Calculated properties

Compound & System & Theory & Remark & N 1s core ionization energy (relative to the vacuum level of the surface with no adsorbate, calibrated using one experimental peak) [eV] & E$_{B}$(N 1s) − E$_{B}$(substrate N 1s) [eV] \\
\hline
clean β-Si$_{3}$N$_{4}$(10$\bar{1}$0) slab & N atom (in C6H6N; bonded to H and C, and to Si of the surface) of reacted aniline (split into C6H6N (on Si) and H (on N)), adsorbed at an areal density of 0.76/nm² & PBEsol ΔSCF on r2SCAN+rVV10 geometries & its lab check passed, but had no case like this; other products may be lower & 405.08 & 1.42 \\